Formula  System  Functional  Remark  Result
S vacancy near the interface between amorphous HfO<sub>2</sub> and monolayer WS<sub>2</sub>, HfO<sub>2</sub> on top  1.5 Å into the monolayer WS2 from interface 1, total charge +1, reaction: H in the S vacancy → the vacancy + H on a nearby anion  r²SCAN+rVV10  one path at one site in one model; only H's modes are counted; not checked against measurements  zero-point energy correction to the forward activation energy, with hydrogen -0.007 eV; zero-point energy correction to the forward activation energy, with deuterium -0.005 eV; ΔZPE of the reverse barrier with hydrogen -0.126 eV; ZPVE correction to the reverse reaction barrier with D -0.089 eV; ZPE correction to the reaction energy (H) 0.119 eV; ΔE<sub>ZPE</sub> (reaction, D) 0.084 eV
reaction CuCl* + Al* → AlCl* + Cu* on Al-terminated θ-CuAl2(001) precovered with 15.7 Al per nm²  supercell area of 1.46 nm²  harmonic transition-state theory on RPBE//rev-vdW-DF2  the surface itself rearranges; an adsorbed state may be short-lived; the barrier may be too low, as DFT didn't follow the whole path; only an estimate, as no saddle converged  log10 of the reverse rate constant in s⁻¹ at 300 °C, per site at unit coverages 5.0
gaseous Ru(vtms)(CO)4  vtms: vinyltrimethylsilane  PBE0-D3(BJ)  -  shortest Ru-C distance, centre to ligand 1.921 Å; longest Ru-C bond length, centre to ligand 2.246 Å; IAO partial charge of the central Ru atom 0.57 e; net Bader charge on the Ru center 0.75 e
pristine iridium (111) substrate  C atom (in CH2; bonded to 2 H, and to 2 Ir of the surface) of the adsorbed product of the step Me* → CH2* + H* (earlier: Me is adsorbed alone), surface coverage 0.98 nm⁻²  RPBE ΔSCF on r²SCAN+rVV10 geometries  not checked against measurements; the product may have lower forms  E<sub>B</sub>(C 1s) + Φ(adsorbate-free surface) − E<sub>B</sub>(C 1s of C bonded to 4 H in gas-phase CH<sub>4</sub>) -2.36 eV